Calculated properties

r²SCAN gives Sn substituting for Al in Ni4Al (C2/m) (1 in 6) a density of states within about 0.4 eV of the Fermi energy of 1.269 states/eV per atom.
r²SCAN predicts that an In-on-Cd substitution (site 2 of 2) in Cd₂HgS₃ (P3m1, trigonal) (25% In) has a lattice parameter along the a axis of 4.223 Å, a unit-cell parameter c of 10.26 Å, an average bond length at the dopant site (4 nearest neighbors) of 2.595 Å and a lattice volume change on a per-atom basis of 2.804 %.